{"formula": "heavily doped GaP (F-43m) with 1.56% substitution of P by O ([O] = 3.9×10²⁰ cm⁻³)", "case": "periodic charge-neutral doping, pristine r2SCAN lattice constants, SOC not included", "xc": "TASK on r²SCAN geometries", "remark": "not checked against measurements", "magnetic moment per impurity atom [Bohr magnetons]": 0.90, "site-projected magnetic moment of O [Bohr magnetons]": -0.01, "magnetic moment μNN on the neighbors of O [Bohr magnetons]": 0.28}
{"formula": "MgZnO2:Ce (space group Pmc2₁) with Ce substituting 12.5% of Zn, [Ce_Zn] = 2.6×10²¹ cm⁻³", "case": "chemically ordered alloy, periodic neutral impurities, r2SCAN lattice of the undoped host, spin-orbit coupling neglected", "xc": "TASK on r²SCAN geometries", "remark": "not checked against measurements; its carriers are neither clearly free nor bound", "magnetic moment per impurity atom [Bohr magnetons]": 1.27, "site-projected magnetic moment of Ce [Bohr magnetons]": 1.05, "magnetic moment μNN on the neighbors of Ce [Bohr magnetons]": -0.06}
{"formula": "β-Ga2O3 (C2/m) with Pb on 4.17% of the Ga sites (1.6×10²¹ cm⁻³)", "case": "periodic array of neutral dopants, site beside 6 O, at the undoped r2SCAN lattice, site symmetry m, no spin-orbit coupling", "xc": "HSE06 on r²SCAN geometries", "remark": "not checked against measurements; another form is close in energy, and other methods may prefer it", "magnetic moment per impurity atom [Bohr magnetons]": 1, "site-projected magnetic moment of Pb [Bohr magnetons]": 0.38, "magnetic moment μNN on the neighbors of Pb [Bohr magnetons]": 0.59}
{"formula": "R-3c α-Ga2O3 with 1.56% Nb_Ga (Nb concentration 6.5×10²⁰ cm⁻³)", "case": "periodic charge-neutral doping, pristine r2SCAN lattice constants, SOC not included", "xc": "r²SCAN", "remark": "not checked against measurements; dopant states pin the Fermi level, so the carrier count is an estimate", "magnetic moment per impurity atom [Bohr magnetons]": 1.89, "site-projected magnetic moment of Nb [Bohr magnetons]": 1.42, "magnetic moment μNN on the neighbors of Nb [Bohr magnetons]": 0.05}